Calculated properties

[PBE+D3(BJ)] TaMoS2Se2 (space group P3m1), (0001)-plane biaxial strain: -1.5%: mean density of states in a window of roughly ±0.2 eV centred on EF = 0.436 states/eV per atom, total energy per atom referenced to zero strain = 6.917 meV per atom, mean in-plane stress σ∥ (positive = tensile) = -3.748 GPa